Computed values

crystal & symmetry & system & method & E$_{vac}$ − E$_{F}$ [eV] \\
\hline
orthorhombic HfTi$_{2}$Nb$_{3}$(1 3 1) surface & Cmmm & - & GGA-PBEsol & 4.5 \\
tetragonal Cd$_{4}$Mn$_{5}$SbTe$_{8}$(3 3 2) surface & I$\bar{4}$m2 & - & r²SCAN+rVV10 & 5.3 \\
cubic FeTe$_{2}$(2 1 0) surface & Pa$\bar{3}$ & - & r²SCAN+rVV10 & 5.0 \\
rutile CoO$_{2}$(1 1 0) surface & - & - & r²SCAN & 7.2 \\
hexagonal Re$_{2}$B(10$\bar{1}$1) surface & P6$_{3}$/mmc & - & r²SCAN & 4.9 \\
tetragonal Pt$_{2}$AlSi$_{3}$(1 1 2) surface & P$\bar{4}$m2 & - & r²SCAN & 5.0 \\
monoclinic Co4Al13 & C2/m & (100) surface, no spin & r²SCAN & 4.2 \\
BaAg8 & Cmcm & (150) surface & r²SCAN & 3.6 \\
NdCrB4 & Pbam & (110) surface & r²SCAN & 3.1 \\
LaNiN & P42/mmc & (102) surface, no spin & r²SCAN & 2.7 \\
orthorhombic CoNiB(1 0 1) surface & Fmmm & - & r²SCAN & 4.7 \\
CaPt2Si2 & I4/mmm & (102) surface & r²SCAN & 3.6 \\